Formula; Symmetry; Case; Theory; Bulk modulus [GPa]; expt.
W; -; -; PBEsol; 326; bulk modulus = 323.2 GPa (298 K, isothermal)
YAg3B; Pm-3m; -; PET-OMat-S (machine-learned potential); 97; -
Sc4Al3N7; Immm; -; MACE-MPA-0 (machine-learned potential); 219; -
SnSi5; I-4m2; -; PBE; 76; -
cubic MoC; Fm-3m; at 3 GPa; PET-OMAD-S (machine-learned potential); 344; -
HgZnSe2; P3m1; -; PBEsol; 56; -
Ag3Bi2AsSe6; P-3m1; -; PET-MAD-S 1.6 (machine-learned potential); 60; -
InScN2; P4/mmm; -; PET-MAD-S 1.6 (machine-learned potential); 196; -